Simulation summary

- monoclinic Ca₂Fe₂CP₂ in C2/m: HSE06 hybrid DFT theoretical band gap 0.00 eV
- triclinic Ag₂Al₁₃ in P-1: r2SCAN meta-GGA states at the Fermi level per eV per atom of its element (Ag 4d) 0.083, states at the Fermi level per eV per atom of its element (Al 3p) 0.25